First-principles data

PbO (Pbcm) by HSE06 -> high-frequency dielectric constant 4.93, lowest optical phonon frequency ω_opt(Γ) -48 cm^-1, highest Γ-point phonon frequency including LO–TO splitting 549 cm^-1